When the ligand transfer F* + Si(CH3)3(NMe2) → NMe2* + SiF(CH3)3, which hands NMe2 to a top Si atom (originally bonded to 3 O and 1 F) on α-cristobalite SiO₂(101), θ(F) = 4.9 nm⁻² (lateral cell area of 1.63 nm²) is calculated with RPBE//r2SCAN+rVV10 (remark: r2SCAN+rVV10 missed its lab check on barriers; this method's largest rise lies between other states), the Ea from the adsorbed state is 1.32 eV, the apparent activation barrier relative to the separated reactants is 2.23 eV, the transition-state energy relative to the adsorbed products is 2.14 eV and the overall energy barrier, desorption included (largest energy rise from any state to any later state) is 2.23 eV.

We ran r2SCAN+rVV10 on the reaction Mo(NMe2)4 → Mo(NMe2)3* + NMe2* (opening one of the surface's Si-Si bonds; Mo(NMe2)4 = tetrakis(dimethylamido)molybdenum) on Si(100)-(2×1):H with one H per dimer atom (lateral cell area: 1.18 nm²) (remark: this method missed its lab check on barriers; a higher saddle may lie on the way; a structure isn't fully relaxed; an electron probably moves on adsorption; an unconfirmed saddle) and found that its activation barrier relative to the adsorbed state is 1.03 eV.